According to r²SCAN shifted to the HSE06 gap, KCrGeS3 (space group P2_1/m) has a refractive index at 589 nm (at 19° from c) of 2.57, a refractive index at 589 nm (at 41° from a) of 3.18 and a refractive index at 589 nm (along b) of 3.38.
According to r²SCAN with spin–orbit coupling, Al4Si2O8(OH)F3 (space group Pc) has a valence spin splitting of 0.00 meV and a conduction spin splitting of 0.00 meV.
At the DFT-r2SCAN level, ScMnCo2C (space group P4/mmm) shows a shear modulus of 79.3 GPa, a Young's modulus of 199 GPa, a Poisson ratio of 0.25, a density of 6.51 g/cm³, a hydrostatic bulk modulus of 134 GPa and a universal anisotropy index of 0.96.
According to DFT-r2SCAN, La7Co2Ga2 (space group Cmmm) has a unscreened plasma energy of free electrons of 2.75 eV, a least unscreened plasma energy over polarisations of 2.48 eV, a lowest plasmon of 10.78 eV, a plasmonic quality −ε1/ε2 at 633 nm of 0.08, a sunlight absorbed by an opaque piece of 41 % and a daylight through a 10 nm film of 22 %.
At the DFT-r2SCAN level, Fe4RhIr3 (space group Pmmm) shows a states at the Fermi level of 0.25 per eV per atom.
According to DFT-r2SCAN, ScTiCu4ZnGa (space group P4/mmm) has a wavelength (dip in reflectance) of 500 nm and a reflectance (dip in reflectance) of 38 %.
According to r²SCAN+rVV10, C19H14Cl3N2ORh (space group P-1) has a mean Bader basin volume (N) of 14.1 Å³, a mean Bader basin volume (H) of 6.1 Å³, a mean Bader basin volume (Rh) of 17.4 Å³, a mean Bader basin volume (C) of 9.9 Å³, a mean Bader basin volume (O) of 18.8 Å³ and a mean Bader basin volume (Cl) of 31.6 Å³.
According to DFT-r2SCAN, the 193Ir Mössbauer parameters of Hf2IrGa (space group P2_1/m) has an isomer shift against Ir metal (Ir) of 2.04 mm/s.
At the DFT-r2SCAN level, Cu2HgSiTe2S2 (space group C2) shows a mean electron effective mass of 0.13 m_e.
According to r²SCAN+rVV10, K3AuH2 (space group P2_1/m) has a nearest neighbours (K–H) of 2.81 Å and a nearest neighbours (K–Au) of 3.17 Å.
According to DFT-r2SCAN, Au2GaBi (space group Pmmn) has an interband ε2 (0.5 eV) of 102, an interband ε2 (0.75 eV) of 84, an interband ε2 (1 eV) of 55, an interband ε2 (1.25 eV) of 44, an interband ε2 (1.5 eV) of 37 and an interband ε2 (2 eV) of 18.
According to DFT-HSE06, CrVO3 (space group P1) has a calculated least direct gap of 2.58 eV.